Computed values

We ran DFT-PBEsol on the (0001) surface of Au2Ga2Sn (space group P63/mmc) (12.8 Å film) (remark: doubtful) and found that its density of states within about 0.2 eV of the Fermi level is 0.424 states/eV per atom.
When tetragonal Sn2HgS3 (space group No. 139) is calculated with DFT-HSE06 (remark: doubtful: it includes the strain energy of another functional's geometry), the energy of formation is -0.24 eV/atom.
When a neutral Sn-on-Nb antisite (site 1 of 2) in Nb4ZnSnC2 (space group P-6m2) (32-atom cell) is calculated with DFT-PBEsol, the density of states within about 0.4 eV of the Fermi level is 0.507 states/eV per atom.
When Ag4Cu5 (space group C2/m) is calculated with DFT-r2SCAN, the density of states within about 0.4 eV of the Fermi level is 0.276 states/eV per atom.